DFT results

Q: What does r2SCAN meta-GGA give for LiCu2VS4 [P-42m]?
A: The ΔEf is -0.90 eV/atom.

Task: estimate the the Bethe-Salpeter equation (on r2SCAN's bands) result for Ca3CrN4 [P-421c].
Answer: lowest singlet exciton binding energy from the Bethe–Salpeter equation 0.196 eV, energy of the first bright exciton relative to the lowest singlet exciton 0.000 meV, total oscillator strength density of the lowest-lying bright exciton 0.41 per nm³ and lowest bright exciton oscillator strength for optimally polarised light 0.6 per nm³

Task: estimate the r2SCAN+rVV10, from the optical spectrum result for LiTcSn4 [I4/mcm].
Answer: ωp,intra 2.98 eV

Q: What does HSE06 hybrid DFT give for Rb2MgTiO4 [Cc]?
A: The theoretical bandgap is 5.58 eV.

Q: What does DD-r2SCANH with spin-orbit coupling give for orthorhombic LaNbO6Ti [Pna21, no. 33]?
A: The difference between the lowest direct and fundamental band gaps (E_dir − Eg) in DD-r2SCANH is 0.00 eV.

Q: What does r2SCAN meta-GGA give for monoclinic B2Ba2CdO6 [C2/m, no. 12]?
A: The magnetic moment is 0.00 Bohr magnetons per atom.

Task: estimate the HSE06 hybrid DFT result for rhombohedral FrLaO2 [R3m, no. 160].
Answer: theoretical bandgap 4.17 eV

Task: estimate the r2SCAN with spin-orbit coupling result for tetragonal BrPb2Te2Tl [I4/mmm, no. 139].
Answer: VB-edge spin splitting Δv from r2SCAN 0.000 meV, Rashba parameter at the VBM (r2SCAN) 0.00 eV Å, conduction-band-edge spin splitting calculated with r²SCAN 0.000 meV, CBM Rashba splitting parameter calculated with r²SCAN 0.00 eV Å and valley splitting Δv of the valence band edge at the r²SCAN level 0.000 meV

Q: What does DD-RSH-CAM with spin-orbit coupling give for orthorhombic SSe3SnSr2 [Ama2, no. 40]?
A: The theoretical bandgap is 3.60 eV.

Q: What does r2SCAN meta-GGA give for tetragonal As2Cu2Sr [I4/mmm, no. 139]?
A: The magnetic moment is 0.00 Bohr magnetons per atom.

Task: estimate the r2SCAN+rVV10 result for AgFe2GaTe4 [I-42m].
Answer: electron effective mass 1.13 m_e

Task: estimate the HSE06 hybrid DFT result for orthorhombic IrPSi [Pmn21, no. 31].
Answer: theoretical bandgap 0.47 eV

Task: estimate the a learned potential, harmonic, on a structure that the potential relaxed and DFT didn't result for cubic Al2LaPr [Fm-3m, no. 225].
Answer: minimum optical mode frequency at Γ from a machine-learning force field (MLFF, imaginary modes negative) 131 1/cm, highest Γ-point phonon frequency without LO-TO splitting (machine-learning potential) 236 1/cm, minimum phonon frequency over cell-doubling q-points with a machine-learned interatomic potential (negative values denote imaginary frequencies) 27 1/cm, wavenumber of the largest imaginary mode from a machine-learned force field (written as negative, 0 if absent) 0 1/cm, maximum phonon frequency (machine-learning potential) 249 1/cm and average vibrational frequency calculated with a machine-learned force field 150 1/cm

Task: estimate the r2SCAN+rVV10 result for rhombohedral Br2H3Lu2 [R-3m, no. 166].
Answer: magnetic moment 0.00 Bohr magnetons per atom

Q: What does HSE06 hybrid DFT give for YAlN2 [P3m1]?
A: The theoretical smallest direct gap is 4.01 eV.

Task: estimate the r2SCAN meta-GGA result for Sr2C2I [C2/c].
Answer: density 4.16 g/cc, energy above the convex hull of competing phases -31 meV atom⁻¹, cohesive energy of the solid 4.73 eV/atom and DOS at EF 0.51 per eV per atom

Q: What does r2SCAN meta-GGA give for orthorhombic CuLuPbSSe2 [Pnma, no. 62] (remark: without LO-TO splitting)?
A: The highest-frequency Γ mode without LO–TO splitting is 287 1/cm.

Q: What does r2SCAN meta-GGA give for NaSrHg2 [Amm2]?
A: The magnetic moment is 0.00 Bohr magnetons per atom.

Q: What does r2SCAN meta-GGA give for orthorhombic CuOTl [Cmcm, no. 63]?
A: The ΔEf is -0.54 eV/atom.

Q: What does r2SCAN meta-GGA give for rhombohedral AlF6Sc [R-3, no. 148]?
A: The ΔEf is -4.07 eV/atom.

Task: estimate the r2SCAN+rVV10 result for PbBi2S4 [Imma].
Answer: magnetic moment 0.00 Bohr magnetons per atom

Task: estimate the r2SCAN+rVV10 result for hexagonal InSe2Ta [P-6m2, no. 187].
Answer: theoretical bandgap 0.00 eV

Task: estimate the r2SCAN meta-GGA result for LuMnC2 [Pnma].
Answer: average volume per atom 11.2 Å3/atom

Task: estimate the r2SCAN meta-GGA result for monoclinic SSe2Ti2 [P21/m, no. 11].
Answer: ΔEf -1.44 eV/atom